Computed values

With DFT-r2SCAN, we obtain for a Ga atom (bonded to 4 O; 3.76 Å from the defect) at an O vacancy holding one H (charge -1; as H on metal; the missing O was bonded to 1 In and 3 Zn; nearest metals Zn at 1.7 Å, Zn at 1.9 Å, Zn at 2.6 Å, In at 3.1 Å and Ga at 3.3 Å) in amorphous InGaZnO4 (remark: such values missed their lab check; a learned potential made the glass; metals trap two of the electrons, and in HSE06 such forms are almost never as stable as charge +1) a ⁷¹Ga quadrupolar coupling constant C_Q of 16.0 MHz and an asymmetry ηQ of the quadrupole coupling tensor of 0.55.